Calculated properties

compound & symmetry & functional & electronic DOS in a window of about ±0.4 eV centered on the Fermi energy [states/eV per atom] \\
\hline
BaAg2Ge2 & I4/mmm & r²SCAN & 0.353 \\